Calculated properties

formula & symmetry & system & method & specific surface energy [J/m^2] \\
\hline
barium gallium silicide (BaGa$_{2}$Si$_{4}$) & Fddd, no. 70 & (1 3 3)-oriented surface & DFT (r2SCAN) & 0.77 \\
CsGe2Br5 & P1 & (1-11) surface & r2SCAN+rVV10 & 0.24 \\